isolated neutral V–Y atom pair, lowest electronic state found, head-on collision, by centre-of-mass energy by scalar-relativistic MP2 (remark: not checked against measurements) => minimum internuclear distance at a collision energy of 100 eV 1.028 Å, minimum internuclear distance at a collision energy of 300 eV 0.804 Å, minimum internuclear distance at a collision energy of 1000 eV 0.574 Å, minimum internuclear distance at a collision energy of 3000 eV 0.395 Å
polar Pca2₁ phase of HfO$_{2}$ with 6.25 cat.% Sc and compensating vacancies on 1.56% of O sites, (111) film at +1% biaxial strain, one quasi-random Hf30Sc2O63 cell by r2SCAN meta-GGA (remark: not checked against measurements) => one third of the trace of the static dielectric tensor at fixed strain 22.6, out-of-plane static dielectric constant at fixed strain 21.5, ε$_{∞}$ (mean) 4.67, clamped static relative permittivity along a (long axis) 19.7, low-frequency dielectric constant along [010], clamped cell 24.2, clamped static relative permittivity along the polar axis c 24.1
h-boron nitride (P6$_{3}$/mmc), interstitial platinum atom (Pt$_\text{i}$) by r2SCAN+rVV10 with HSE06 band edges (remark: a lower state may be missing; a charge may not be stable) => maximum stable charge state, q$_{max}$ 2 e
OH-covered amorphous SiO$_{2}$ (4.1 nm⁻²), etch step (*O)3Si(OH) + HF(g) + HF(g) → (*O)2SiF(OH) + *OH + HF(g) (HF breaking the Si-O back bond, with a second HF as the proton's relay), at a site where one Si atom starts bonded to O at 1.59, O at 1.61, O at 1.64, O at 1.65 Å, 1.45 nm² cell by HSE06-D3(BJ)//r2SCAN+rVV10 (remark: not checked against measurements; a better way to the gas may need less; one patch of a glass that a learned potential made; one site of one small amorphous model; the surface is metastable, as it has a lower form) => product desorption energy 0.31 eV